Computed values

With r2SCAN+D3(BJ), we obtain for Hf<sub>3</sub>STe<sub>4</sub>Se (space group P1) an E<sub>mix</sub> (ref. Hf<sub>3</sub>SSe<sub>5</sub> and Hf<sub>3</sub>STe<sub>5</sub>, both R3) of 3.830 meV per atom.